Within DFT-HSE06, Ti-vacancy-assisted migration of Ti-site Al in anatase TiO2 (-5 charge state) (remark: The guest and the vacancy have formal charges of one sign, so they may repel, and be kept together only by the definition; this method missed its lab check) is found to have a (1 0 -1) in-plane migration barrier of 2.26 eV.
Mn at the Sc position (Mn_Sc) in cubic Sc2O3 (crystallographic site 24d, x/a = 0.29, y/b = 0, z/c = 0.25) was studied in DFT-HSE06, where its (0/+1) level relative to the valence band maximum equals 1.74 eV, its (0/+1) level's depth below the conduction band minimum equals 3.98 eV, its (-1/0) level relative to the valence band maximum equals 3.00 eV and its (-1/0) level's depth below the conduction band minimum equals 2.72 eV.
Within DFT-HSE06, N at the O position (N_O) in NbO(AsO4) (space group P4/n) (Wyckoff site 8g, x = 0.05, y = 0.7, z = 0.77) (remark: further charges may be stable) is found to have a (0/+3) level relative to the valence band maximum of 2.15 eV, a (0/+3) level's depth below the conduction band minimum of 2.69 eV, a (-1/0) level relative to the valence band maximum of 2.21 eV and a (-1/0) level's depth below the conduction band minimum of 2.63 eV.
As at the Si position (As_Si) in BaSi(PO4)2 (space group C2/m) was studied in r²SCAN with HSE06 band edges, where its (-3/-2) level relative to the valence band maximum equals 6.12 eV and its (-3/-2) level's depth below the conduction band minimum equals 1.28 eV.
Within DFT-HSE06, B on C's site next to Ga on Si's site in 4H-SiC (space group P63mc) is found to have a (-1/0) level relative to the valence band maximum of 1.03 eV, a (-1/0) level's depth below the conduction band minimum of 2.11 eV, a (-2/-1) level relative to the valence band maximum of 1.87 eV and a (-2/-1) level's depth below the conduction band minimum of 1.27 eV.
Within DFT-r2SCAN, a disordered solid solution of Ru0.75Ge0.25O2 (space group P42/mnm) is found to have a cell volume per atom of 10.3 A^3/atom.
Within DFT-r2SCAN, a neutral La vacancy defect (Vac_La) in La2O2(O2) (space group C2/m) (La-rich) is found to have a formation energy of 13.12 eV.
The F self-interstitial (F_i) in Ba3NF3 (space group P21/m) (atomic chemical potentials pinned by the products of host decomposition) was studied in r²SCAN with HSE06 band edges (remark: further charges may be stable), where its formation energy (EF = Eg/2) equals 1.02 eV.